Calculated properties

hybrid DFT (HSE06) run on hexagonal Fe6Ge2P (P-62m), neutral V_Fe (13-fold site), supercell of 27 atoms finished: density of states within about 0.4 eV of the Fermi level = 0.348 states/eV per atom, spin polarisation near the Fermi level = -8.01 %, net spin moment of the cell = 39.87 μB, largest spin moment on one atom = 2.981 μB
PBEsol+DMFT run on Ta5Nb2C7 (R-3m) finished: largest lasting moment of a d shell in the paramagnet = 0.000 μB, largest instantaneous moment of a d shell = 1.656 μB
HSE06+D3(BJ) run on monoclinic ordered Hf0.75Zr0.25STe (Pm) finished: calculated band gap = 0.00 eV
SevenNet-0 (machine-learned potential) run on rhombohedral ordered CdAl0.25Ga0.75AsS (R3m) finished: elastic constant C44 = 11.41 GPa, highest zone-centre vibration of the computed cell = 355.3 cm⁻¹, energy of mixing from CdGaAsS and CdAlAsS in the R3m structure = -1.988 meV/atom, Poisson's ratio (Hill average) = 0.355, longitudinal speed of sound in a polycrystal = 3.969 km/s, transverse speed of sound in a polycrystal = 1.881 km/s
BEEF-vdW run on rhombohedral PtPd2Ge4 (R-3m), Ni_Pt, 1 of 4 replaced (remark: doubtful: it includes the strain energy of another functional's geometry) finished: substitution energy = 0.61 eV
r²SCAN+D3(BJ) run on Nb3W9S16Cl2Te6 (P3), close pair finished: shortest distance between the two Cl atoms = 3.292 Å
DFT-PBEsol run on tetragonal BaZnGa2Al (I-4m2), neutral Al_Ga, 25-atom supercell, referenced to the pure elements finished: formation energy = 0.40 eV
DFT (r2SCAN) run on rhombohedral La3Ag2Al7 (R-3m), neutral V_La (20-fold site), supercell of 48 atoms finished: mean outward shift of the defect site's first shell of neighbours = -0.048 Å, largest shift of a host atom = 0.219 Å
sX-LDA run on rhombohedral CsBiSTe (R3m), (11-20) face, 6.5 Å thick film (remark: doubtful: it includes the strain energy of another functional's geometry) finished: surface energy = 0.42 J/m²
DFT (r2SCAN) run on CdHg5SeTe5 (P1), Cl substituting for Te (site 1 of 5), 1 in 10 finished: substitution energy = -0.40 eV
DFT (r2SCAN) run on monoclinic BeP2 (P2_1/c), (001) face, 10.3 Å thick film finished: surface energy = 1.18 J/m²
DFT (r2SCAN) run on Fe2O3 (R-3c) finished: lattice constant a = 4.778 Å, lattice constant c = 13.12 Å; vs experiment: a = 5.04, c = 13.76 Å (hematite)